DFT results

ordered Ta₀.₅Nb₀.₅W₆ [Cmmm] by LDA (VWN) (remark: doubtful: it includes the strain energy of another functional's geometry) -> ΔE_mix vs. I4/mmm TaW₆ and I4/mmm NbW₆ 0.187 meV per atom